DFT results

r2SCAN run on Zn2Cu3Pd in P4/mmm finished: net magnetization = 0.00 Bohr magnetons per atom
HSE06 run on Ba2LaAs2I in P-3m1 finished: net magnetization = 0.00 Bohr magnetons per atom
r2SCAN+rVV10 run on Zr3Co3CuSnBi2 in Imm2 finished: net magnetization = 0.00 Bohr magnetons per atom
r2SCAN run on ZnBi4Si3O13 in P63 finished: net magnetization = 0.00 Bohr magnetons per atom